Σ5 (310)[001] symmetric tilt coincidence-site-lattice boundary in CsCl-type RuAl with Zn occupying the Ru site, most stable site, one solute atom per 0.84 nm²
functional: r2SCAN
shortest Zn-Al distance from the solute: 2.41 Å
shortest Zn-Ru distance from the solute: 2.50 Å
Bader partial charge of the Zn impurity atom: 0.00 e
V_Vor(Zn solute): 16.0 Å3